DFT results

tetragonal In3AsSb2 (space group #119), neutral As-site vacancy, 30-atom host supercell / BLYP (remark: doubtful) / total spin magnetic moment of the cell: 0.000 μB / largest atomic spin magnetic moment: 0.000 μB
orthorhombic Ta2O5 (space group #55), Ta-site Mo, 1 out of 8 / DFT-PBE / total spin magnetic moment of the cell: 1 μB / largest atomic spin magnetic moment: 0.758 μB
CaCl2 (space group Fm-3m), neutral Ca vacancy, 24-atom cell / DFT-PBEsol / total spin magnetic moment of the cell: 0.086 μB / largest atomic spin magnetic moment: 0.006 μB
rhombohedral NiPtF6 (space group #148), neutral Ni-site vacancy, 32-atom host supercell / DFT (LDA) / total spin magnetic moment of the cell: 7.985 μB / largest atomic spin magnetic moment: 1.615 μB
monoclinic YScAl4N6 (space group #8), N-site O (site 2 of 4), 1 out of 18 / DFT-PBEsol (remark: doubtful) / total spin magnetic moment of the cell: 0.330 μB / largest atomic spin magnetic moment: 0.063 μB
CuAu-ordered InGaSb2 (space group P-4m2), neutral In vacancy, 32-atom cell / DFT (LDA) (remark: doubtful) / total spin magnetic moment of the cell: 0.000 μB / largest atomic spin magnetic moment: 0.000 μB
karrooite (MgTi2O5) (space group #63), neutral O-site vacancy (next to 2 Mg and 2 Ti), 48-atom host supercell / DFT-PBE (remark: doubtful: the moment doesn't fit the electron count, so bands are partly filled on this k-mesh) / total spin magnetic moment of the cell: 1 μB / largest atomic spin magnetic moment: 0.168 μB
trigonal Hf2SnSe6 (space group #164), Se-site P (site 1 of 3), 1 out of 24 / r2SCAN0 (remark: doubtful) / total spin magnetic moment of the cell: 0.500 μB / largest atomic spin magnetic moment: 0.076 μB
tetragonal HfZrGe2O8 (space group #82), Ge-site Al (site 2 of 2), 1 out of 4 / DFT-PBE / total spin magnetic moment of the cell: 1 μB / largest atomic spin magnetic moment: 0.110 μB
trigonal In3Ga2AlP6 (space group #156), Ga-site Si (site 1 of 2), 1 out of 6 / DFT-PBE (remark: doubtful: the moment doesn't fit the electron count, so bands are partly filled on this k-mesh) / total spin magnetic moment of the cell: 0.556 μB / largest atomic spin magnetic moment: 0.045 μB
LiNbO3-type LiTaO3, Li-site Hg, 1 out of 8 / optB88-vdW / total spin magnetic moment of the cell: 1 μB / largest atomic spin magnetic moment: 0.411 μB
cubic KAgGeF6 (space group #216), Ge-site In, 1 out of 4 / DFT-PBE / total spin magnetic moment of the cell: 1 μB / largest atomic spin magnetic moment: 0.225 μB
tetragonal WMoO6 (space group #103), O-site N (next to 1 W), 1 out of 24 / DFT-PBE (remark: doubtful) / total spin magnetic moment of the cell: 1 μB
2H-MoS2 (space group #194), neutral Mo-site vacancy, +2.4% biaxial strain in the (0001) plane, 24-atom supercell / PBE+D3(BJ) (remark: doubtful: the moment doesn't fit the electron count, so bands are partly filled on this k-mesh) / total spin magnetic moment of the cell: 1.813 μB / largest atomic spin magnetic moment: 0.252 μB
monoclinic BiSbSeTe2 (space group #8), neutral Sb-site vacancy (next to 3 Se and 3 Te), 30-atom host supercell / DFT (LDA) (remark: doubtful) / total spin magnetic moment of the cell: 0.415 μB / largest atomic spin magnetic moment: 0.050 μB
TiO2 (anatase), O-site N, 25% N doping, +2.4% biaxial strain in the (001) plane / PW91 / total spin magnetic moment of the cell: 1 μB / largest atomic spin magnetic moment: 0.507 μB
monoclinic Ge2SiN4 (space group #6), N-site C (site 4 of 8), 1 out of 16 / DFT-PBEsol / total spin magnetic moment of the cell: 1 μB / largest atomic spin magnetic moment: 0.380 μB
trigonal W3MoSe6Te2 (space group #156), Te-site Sb (site 2 of 2), 1 out of 8 / PBE+D3(BJ) (remark: doubtful) / total spin magnetic moment of the cell: 0.498 μB / largest atomic spin magnetic moment: 0.056 μB
C40 CrSi2, neutral Si-site vacancy, 27-atom host supercell / DFT-r2SCAN / total spin magnetic moment of the cell: 4.001 μB / largest atomic spin magnetic moment: 1.025 μB
Mg2SnSiN4 (space group I-4), neutral Mg-on-Sn antisite, 32-atom cell / SCAN / total spin magnetic moment of the cell: 2 μB / largest atomic spin magnetic moment: 0.258 μB
monoclinic GeSi5N8 (space group #6), N-site C (site 7 of 8), 1 out of 16 / DFT-PBEsol / total spin magnetic moment of the cell: 1 μB / largest atomic spin magnetic moment: 0.342 μB
O3-type NaCrS2 (space group #166), Cr-site Ni, 1 out of 7 / DFT (LDA) / total spin magnetic moment of the cell: 17 μB / largest atomic spin magnetic moment: 3.162 μB
rhombohedral Ba2CuO2Cl (space group #166), neutral Cl-site vacancy, 24-atom host supercell / DFT-PBEsol / total spin magnetic moment of the cell: 1 μB / largest atomic spin magnetic moment: 0.012 μB
orthorhombic AlOCl (space group #59), O-site N, 1 out of 8 / PBE+D3 / total spin magnetic moment of the cell: 1 μB / largest atomic spin magnetic moment: 0.660 μB